Simulation summary

* TaHf4C5 (No. 166): GGA-PBEsol lattice constant a 3.229 angstrom, length of lattice vector c 39.62 angstrom, crystallographic density D_x 13.29 g/cm³, average nearest-neighbor distance 2.272 angstrom, shortest Hf nearest-neighbour distance 2.279 angstrom, distance from hafnium to the furthest atom in its first coordination sphere 2.312 angstrom
* SnSi3C2Ge2 (Pm): GGA-PBE lattice constant a 5.318 angstrom, unit-cell parameter b 3.061 angstrom, length of lattice vector c 8.154 angstrom, crystallographic density D_x 4.754 g/cm³, average nearest-neighbor distance 2.088 angstrom, angle between the a and c axes of the conventional cell 101.6 degrees